Compound & System & Theory & Remark & Result \\
\hline
a Si dangling bond (backed by two C and one N) with added NH2 near the interface of nitrided SiO2 on 4H-SiC(11-20) & 0.7 Å into the 4H-SiC from interface 1 & HISS & one site in one model; the site was built around H, so may be tight; a lower structure may be missing; its depth differs with its charge; not checked against measurements & binding energy (positive if bound) relative to a free NH2 radical (charge 0 before and after) 4.60 eV; binding energy (positive if bound) relative to a free NH2 radical (Fermi level at the VBM of 4H-SiC) 2.97 eV; binding energy (positive if bound) relative to a free NH2 radical (Fermi level at mid-gap of 4H-SiC) 4.60 eV; binding energy (positive if bound) relative to a free NH2 radical (Fermi level at the CBM of 4H-SiC) 4.15 eV \\
Si dangling bond (backed by two O and one Si) with added NH2 near the interface of SiO2 on Si(001) (model 2) & d_int = 0.9 Å (in a-SiO₂, from interface #1) & r²SCAN & one site in one model; the defect moves or rebonds away from this site; the site was built around H, so may be tight; a lower structure may be missing; its depth differs with its charge; not checked against measurements & binding energy (positive if bound) relative to a free NH2 radical (Fermi level at the VBM of Si) 2.83 eV; binding energy (positive if bound) relative to a free NH2 radical (Fermi level at mid-gap of Si) 3.21 eV; binding energy (positive if bound) relative to a free NH2 radical (Fermi level at the CBM of Si) 3.59 eV \\